DFT results

1. PbCdTe2 (space group R-3m): DFT (PBEsol) lowest zone-center optical phonon frequency (negative if imaginary) 55.78 cm⁻¹
2. CoPdNi (space group No. 156): MACE-MPA-0 (machine-learned potential) lowest zone-center optical phonon frequency (negative if imaginary) 98.93 cm⁻¹
3. In3PAsSb (space group No. 8): PET-MAD-S 1.6 (machine-learned potential) lowest zone-center optical phonon frequency (negative if imaginary) 48.82 cm⁻¹
4. ordered NiP0.5As0.5 (space group No. 12): PET-OMat-S (machine-learned potential) lowest zone-center optical phonon frequency (negative if imaginary) 80.24 cm⁻¹
5. Sb2Te3 (space group Pnma): PET-OMat-S+D3(BJ) (machine-learned potential) lowest zone-center optical phonon frequency (negative if imaginary) 12.79 cm⁻¹
6. CoCu2 (space group No. 164): PET-OMat-S (machine-learned potential) lowest zone-center optical phonon frequency (negative if imaginary) 101.3 cm⁻¹
7. VReSi4 (space group No. 12): DFT (PBEsol) lowest zone-center optical phonon frequency (negative if imaginary) 172.4 cm⁻¹
8. ordered W0.5Mo0.5Si2 (space group No. 67): DFT (PBEsol) lowest zone-center optical phonon frequency (negative if imaginary) 126.8 cm⁻¹